Calculated properties

## c-Si, arsenic–sulfur complex (As<sub>Si</sub>–S<sub>Si</sub>), +1 charge state, C_3v configuration
PBEsol at r²SCAN's lattice results
mean bond length d_S–Si from the defect S to its 3 nearest Si atoms (64-atom host supercell, 1×1×1 k-mesh): 2.285 Å